Simulation summary

Al8C3N4 (space group R-3m), F substituting for N (site 2 of 2), 1 in 12 / r²SCAN (remark: doubtful: the result may have an error that comes from the set-up or the analysis) / mean distance from the doped site to its 4 nearest neighbours 2.167 Å
γ-TeO2, palladium-on-tellurium substitution, doped with 25% palladium / r²SCAN / mean distance from the doped site to its 4 nearest neighbours 2.006 Å / change in volume per atom -13.05 %
cubic Ag3AsO4 (space group P-43n), zinc-on-silver substitution, 1 out of 12 / r²SCAN / mean distance from the doped site to its 4 nearest neighbours 1.983 Å / change in volume per atom -0.897 %
rhombohedral Ga2Al5P4As3 (space group R3m), selenium-on-phosphorus substitution (site 3 of 4), 1 out of 16 / r²SCAN (remark: doubtful: the k-mesh, or the interpolation on it, may be too coarse) / mean distance from the doped site to its 4 nearest neighbours 2.536 Å
monoclinic SiO2 (space group C2), carbon-on-silicon substitution (site 1 of 4), doped with 12.5% carbon / GGA-PBEsol / mean distance from the doped site to its 4 nearest neighbours 1.392 Å / change in volume per atom -14.28 %
rhombohedral CdBi2PbO6 (space group R3), hydrogen-on-oxygen substitution (site 1 of 2), 1 out of 24 / HSE06 / mean distance from the doped site to its 4 nearest neighbours 2.421 Å
wurtzite CdTe (space group P63mc), Ge substituting for Te, 25% Ge / r²SCAN (remark: doubtful: the k-mesh, or the interpolation on it, may be too coarse) / mean distance from the doped site to its 4 nearest neighbours 2.753 Å
Fe2P2O7 (space group C2/m), Si substituting for P, 1 in 6 / r²SCAN / mean distance from the doped site to its 4 nearest neighbours 1.625 Å
rhombohedral ordered Hg0.25Zn0.75Se0.5Te0.5 (space group R3m), iron-on-zinc substitution (site 2 of 3), 1 out of 12 / r²SCAN (remark: doubtful: the run may have ended in a false, metastable or unconverged electronic or spin state) / mean distance from the doped site to its 4 nearest neighbours 2.558 Å
AgCu2PS4 (space group Pmn21), Pt substituting for Cu, 1 in 8 / r²SCAN (remark: doubtful: a label or description may not fit the structure that was computed) / mean distance from the doped site to its 4 nearest neighbours 2.471 Å
Rh2O3(II)-type Fe2O3, silicon-on-oxygen substitution (site 1 of 2), 1 out of 24 / r²SCAN / mean distance from the doped site to its 4 nearest neighbours 1.709 Å / change in volume per atom 6.197 %
21R-SiC (space group R3m), sodium-on-silicon substitution (site 6 of 7), doped with 14.3% sodium / r²SCAN (remark: doubtful: the cells may differ in a second way, such as a distortion that only some of them made, so their differences needn't come from the stated change) / mean distance from the doped site to its 4 nearest neighbours 2.482 Å / change in volume per atom 9.300 %